DFT (PBEsol) gives Pt5PdGe2Si (#38) (at p = 6 GPa) a V/N of 14.4 A^3/atom.